Formula	Space group	System	Theory	Calculated band-gap energy [eV]
SnGe<sub>2</sub>Se<sub>3</sub>	Cm	+1.6% biaxial strain in the (001) plane	HSE06@PBE	0.4
Cs2PbSnBr6	I4/mmm	-	r2SCAN+D3(BJ)	1.3